3C-SiC, Fe interstitial, 1E20 defects/cc, defect charge +2, free-carrier scattering off
functional: HSE06 (partly with r2SCAN force constants) + T-matrix and Boltzmann transport
remark: the same calculation in r2SCAN missed its lab check on dopants that give free carriers; the defect's scattering is probably a little low
mean defect-induced phonon scattering rate at 2 THz: 0.31 ns⁻¹
mean defect-induced phonon scattering rate at 3 THz: 1.8 ns⁻¹
mean defect-induced phonon scattering rate at 4 THz: 6.4 ns⁻¹
mean defect-induced phonon scattering rate at 6 THz: 36 ns⁻¹
mean defect-induced phonon scattering rate at 8 THz: 95 ns⁻¹
mean defect-induced phonon scattering rate at 12 THz: 120 ns⁻¹

BN (space group F$\bar{4}$3m), Cl-for-N substitution, net charge +1, 1 unpaired e⁻, 1E20 defects/cc, free-carrier scattering omitted
functional: PBEsol (partly with r2SCAN force constants) + T-matrix and Boltzmann transport
remark: the same calculation in r2SCAN missed its lab check on dopants that give free carriers; the defect's scattering is probably a little low; leaves out scattering by the defect's spin or reorientation; rough, as a distortion around the defect is nearly unstable; rough, as it relaxed to another structure than r2SCAN's; that move may be an artifact of one k-point
mean defect-induced phonon scattering rate at 3 THz: 7.1 ns⁻¹
mean defect-induced phonon scattering rate at 4 THz: 530 ns⁻¹
mean defect-induced phonon scattering rate at 6 THz: 29 ns⁻¹
mean defect-induced phonon scattering rate at 8 THz: 30 ns⁻¹
mean defect-induced phonon scattering rate at 12 THz: 190 ns⁻¹
mean defect-induced phonon scattering rate at 16 THz: 140 ns⁻¹